Calculated properties

Formula; Symmetry; Method; Enthalpy of formation [eV per atom]
V-Rh compound V2Rh3; Immm, no. 71; r2SCAN; -0.4
Ca-Pd-Zn compound Ca2PdZn2; Immm, no. 71; HSE06; -0.5